{"formula": "monoclinic hafnium(IV) oxide", "xc": "r²SCAN", "magnetization M [μ_B/atom]": 0.00}